DFT results

bixbyite In2O3 in #206, O-site Br, charge +2, spin 1/2, about C1 symmetry, nucleus: Br with 1 O at 2.36 Å and 4 In at 2.48 to 2.97 Å, part of the defect, 2.36 Å from the atom with the most spin by DD-PBE0 on HSE06 geometries -> ⁷⁹Br quadrupole coupling χ = eQV_zz/h 182 MHz, spin density integrated over the atom's Voronoi cell 0.217 electrons